Antisite boron on the nitrogen sublattice adjacent to a beryllium-on-boron substitution in hexagonal BN (at the measured lattice, charge 0, spin 1/2, about Cs symmetry, nucleus: Be with 3 N at 1.59 to 1.92 Å, part of the defect, 2.15 Å from the atom with the most spin) was studied in DD-PBE0 on HSE06 geometries (remark: the sign means little, as η is near 1), where its e²qQ/h (⁹Be) equals -1.91 MHz.